Computed values

With r2SCAN ΔSCF, we obtain for Sb on B's site in cubic BAs [F-43m] (charge 0, atom: As with 3 B at 2.03 to 2.05 Å and 1 Sb at 2.51 Å, 2.5 Å from the defect) (remark: such values missed their lab check) an As 3d BE shift due to initial-state effects, relative to the perfect lattice of 0.21 eV.